Calculations on palladium diarsenide [No. 58] with DFT-PBEsol yield a lowest zone-center optical phonon frequency (negative if imaginary) of 96.26 cm⁻¹, a λep of 0.232 and an electronic mean free path at T = 300 K of 15.15 nm.

With AM05, we obtain for MgScGa2 [No. 123] a lowest zone-center optical phonon frequency (negative if imaginary) of 98.48 cm⁻¹.

With DFT-PBEsol, we obtain for Lu4CNO2 [No. 139] a lowest zone-center optical phonon frequency (negative if imaginary) of 130.7 cm⁻¹, a phonon-limited in-plane resistivity ρab at 300 K of 17.25 uOhm cm, a 300 K lattice-scattering resistivity along c of 17.48 uOhm cm, a λep of 0.295 and an electronic mean free path at T = 300 K of 12.02 nm.

Calculations on TiRhCuSn [No. 216] with MACE-MPA-0 (machine-learned potential) yield a lowest zone-center optical phonon frequency (negative if imaginary) of 101.1 cm⁻¹.

Calculations on RbLiMg3O4 [No. 8] with DFT-PBEsol yield a lowest zone-center optical phonon frequency (negative if imaginary) of 95.86 cm⁻¹, a mean clamped-ion dielectric constant of 3.182 and a static refractive index n(0) averaged over directions of 1.784.

Calculations on Sb2AlP2As [No. 164] with SG4 yield a lowest zone-center optical phonon frequency (negative if imaginary) of 69.19 cm⁻¹.

With PET-MAD-S 1.6 (machine-learned potential), we obtain for VW2NbC4 [Cmmm] a lowest zone-center optical phonon frequency (negative if imaginary) of -139.3 cm⁻¹.

Calculations on CsCuCdS2 [No. 67] with DFT-PBEsol yield a lowest zone-center optical phonon frequency (negative if imaginary) of 12.79 cm⁻¹, a mean clamped-ion dielectric constant of 5.193 and a static refractive index n(0) averaged over directions of 2.279.